DFT results

initially clean Mo(110) with 4.8 Cl atoms added per nm², recoil ejection of Mo from the surface, kick along the outward normal to Mo, 10 Mo-Mo and 2 Mo-Cl bonds to the surface, 1.82 Å below the highest atom, 0.84 nm² cell at 0 K, one trajectory at 9.989 eV recoil / r²SCAN molecular dynamics / sphere-integrated magnetic moment on the Mo after 13.31 fs: 0.00 μB / sphere-integrated magnetic moment on the Mo after 25.01 fs: 1.72 μB / sphere-integrated magnetic moment on the Mo after 42.11 fs: 2.98 μB / sphere-integrated magnetic moment on the Mo after 62.17 fs: 3.86 μB / sphere-integrated magnetic moment on the Mo after 85.78 fs: 4.22 μB / sphere-integrated magnetic moment on the Mo after 112.5 fs: 4.38 μB